Simulation summary

* fluorinated β-Ga2O3(010), with 11.6 F per nm², ligand transfer F* + GeCl4 → Cl* + GeFCl3, which hands Cl to a top Ga atom (originally bonded to 3 F and 2 O), 1.37 nm² cell: RPBE//r2SCAN+rVV10 (remark: r2SCAN+rVV10 missed its lab check on barriers; the surface is metastable, as it has a lower form) activation energy from the adsorbed state 0.35 eV, transition-state energy relative to the separated reactants 0.91 eV, reverse activation barrier relative to the adsorbed products 0.29 eV
* amorphous InGaZnO4, O atom (bonded to 1 In, 1 Ga and 2 Zn; 3.53 Å from the defect) at interstitial H (charge -1; as H on metal; nearest metals Ga at 1.6 Å, Zn at 2.9 Å, Ga at 3.2 Å, In at 3.2 Å and Ga at 3.3 Å): r2SCAN (remark: not checked against measurements; a learned potential made the glass; usually not the lowest form at this charge; without the cell's charged background, about 0.2 eV higher per unit of positive charge; with the core hole its sign may differ) initial-state O 1s core-level shift (CLS) from the mean O binding energy in the defect-free film 0.36 eV, initial-state chemical shift of the O 1s XPS binding energy from the same atom's defect-free value -0.12 eV
* Si(111) with one H bonded to every outermost Si atom, etch step (*Si)GeH2F → *SiH + GeHF(g) (GeHF leaving), in-plane supercell area: 1.15 nm2: HSE06-D3(BJ)//r2SCAN+rVV10 (remark: r2SCAN+rVV10 missed its lab check on barriers; a higher saddle may lie on the way; other bonds change too; the products lie above the transition state; the saddle covers only a later part of the step) activation energy Ea 1.20 eV, overall activation barrier including product desorption (maximum energy increase from any state to a subsequent one) 1.71 eV
* clean W(110), reaction OctSH → C8H17S* + H* (by C-H scission; OctSH = 1-octanethiol), 1.48 nm² periodic slab model: optB88-vdW//r2SCAN+rVV10 (remark: r2SCAN+rVV10 missed its lab check on barriers; crowded by its periodic images) activation barrier from the adsorbed state 0.93 eV, transition-state energy relative to the separated reactants -1.37 eV
* SiO2 (amorphous, free surface OH: 1.4 nm⁻²), etch step (*O)3SiF + HF(g) + H2O(g) → (*O)2SiF2 + *OH + H2O(g) (HF breaking the Si-O back bond, with H2O as the proton's relay), at the Si atom initially bonded to one F (1.58 Å) and three O (1.62, 1.64, 1.66 Å), 1.66 Å bond cleaved, 1.45 nm² surface cell: HSE06-D3(BJ)//r2SCAN+rVV10 (remark: not checked against measurements; one patch of a glass that a learned potential made; one site of one small amorphous model; the surface is metastable, as it has a lower form) net energy change from separated reactants to separated products at the best site located -1.93 eV, E(adsorbed products) − E(separated reactants) -2.36 eV
* GaSb [F-43m, #216], slip by 1/2[1-10] on (111), shuffle plane, n-type with a carrier density of 10×10²⁰ cm⁻³: r2SCAN (remark: not checked against measurements) unstable stacking fault energy γ_usf with in-plane relaxation also allowed 683 mJ/m², fraction of the full slip at which the generalized stacking fault energy peaks, also relaxed laterally 0.5
* reaction AlCpI2* → AlCpI* + I* on Al/Rh-terminated RhAl(110): harmonic transition-state theory on r2SCAN+rVV10//rev-vdW-DF2 (remark: the same calculation in rev-vdW-DF2 missed its lab check on barriers; the barrier may be far too high, as the path may not begin at the reactant's lowest pose; no saddle, as the path falls straight to the products; further bonds break past the saddle) log10(k1/s⁻¹), forward step, T = 200 °C 7.2, log10(k1/s⁻¹), forward step, T = 300 °C 8.5, log10(k1/s⁻¹), forward step, T = 400 °C 9.4, log10 of the reverse reaction rate per site in s⁻¹ at unit coverages and 300 °C 3.4, log10 of the reactive sticking coefficient at 300 °C 0.0
* short-circuited Mo(110)/Hf0.5Zr0.5O2(001)/Mo(110) capacitor with a polar Pca2_1 film, 8 cation planes thick, ordered alloy, bcc Mo strained to fit the film, abrupt single-domain model, polarization counted from cubic fluorite, with 1 O removed for each outermost cation at its top interface, polarized toward the top interface: PBEsol on r2SCAN+rVV10 geometries (remark: the same calculation in HSE06 missed its lab check) EC − EF at the interface that the polarisation points away from 1.22 eV, n-type Schottky barrier with polarisation pointing towards the interface 0.35 eV, hole barrier height for polarization directed away from the interface 2.78 eV, p-type Schottky barrier with polarisation pointing towards the interface 3.65 eV
* Ta at the coincidence-site interface joining Mo(001) to TiN(001), 0.79 nm² of interface per solute atom, surface cell ratio 8:9, relative rotation 45°, residual TiN strain -0.7% / -0.7%: PBEsol (remark: not checked against measurements; an idealized interface, with no sites tried inside the TiN) lowest segregation energy, referenced to a substitutional site in bulk Mo (negative values favour segregation) -0.39 eV
* the gas-phase dissociation Ru(CO)4(CNMe)⁻ (in loosely held pieces) → Ru(CO)3(CNMe)⁻ + CO, CNMe: methyl isocyanide: ωB97M-V//ωB97X-D3(BJ) (remark: not checked against measurements) E_diss at 0 K 0.74 eV
* bcc Mo Σ5 (001) twist grain boundary containing H, Γ = 1/0.99 atoms/nm²: r2SCAN (remark: only its sign was checked against measurements) Rice-Wang strengthening energy per solute atom (positive = strengthening, negative = embrittling), solute in its most stable site on either fracture surface -0.51 eV, solute-induced change in work of separation, with the solute at its most stable site on either fracture surface -0.08 J/m^2
* anatase TiO2 (001) (bulk I41/amd, free-standing slab, 6 cation layers), 2×2 in-plane cell, uptake of 8 H2O per face per 57 Å²: r2SCAN+rVV10 (remark: the same calculation in HSE06 missed its lab check; some molecules are loosely bound and turn easily; sensitive to the arrangement of H; the k-mesh can miss a band edge) IP (bulk VBM, average of both sides) 6.42 eV